Computed values

Formula; Case; Method; Remark; Initial-state O 1s binding-energy shift (relative to its element's mean in the defect-free film) [eV]; Initial-state O 1s binding-energy shift (relative to the same atom without the defect) [eV]
amorphous InGaZnO4 of low density (5.53 g/cm³); "O atom (bonded to 1 In, 1 Ga and 1 Zn; 2.48 Å from the defect) at interstitial H (charge -1; as H on metal; nearest metals Ga at 1.7 Å, Ga at 2.0 Å, Zn at 2.9 Å, Ga at 2.9 Å and Ga at 3.4 Å)"; r2SCAN; "not checked against measurements; a learned potential made the glass; usually not the lowest form at this charge; includes a lasting rearrangement of the glass; without the cell's charged background, about 0.2 eV higher per unit of positive charge; with the core hole its sign may differ"; -0.51; -0.13